According to DFT (PBEsol), a Hf dopant on a Nb site in C15 Cr2Nb [#227] (1 out of 8) has a DOS near EF (about ±0.4 eV) of 1.048 states/eV per atom.
According to r2SCAN meta-GGA, a Hf3Ir2Mn(1 1 0) slab [#123] (slab thickness = 6.9 Å) has a net magnetization of 0.4 μ_B/atom.
At the DFT (PBEsol) level, an InPt2Ti2(1 0 0) slab [#127] (slab thickness = 3.7 Å) shows a DOS near EF (about ±0.2 eV) of 1.737 states/eV per atom.
At the TM level, an I dopant on a Te site in SScTe [#63] (1 out of 12) shows a DOS near EF (about ±0.4 eV) of 0.317 states/eV per atom.
At the HSE06 hybrid DFT level, Pb4Cd2Te5Se [C2/m] shows a CBM effective mass of 0.18 mₑ.
According to PBEsol+DMFT, FeNiVZn3 [#139] has a calculated energy gap of 0.0 eV.
At the HSE06 hybrid DFT level, BaCu6O8Sr [#71] (remark: doubtful) shows a net magnetization of 0.1 μ_B/atom.
At the N12 level, BaNiPdZn [#160] shows a DOS near EF (about ±0.2 eV) of 0.509 states/eV per atom and a Fermi velocity averaged over the Fermi surface of 5.263 10⁵ m/s.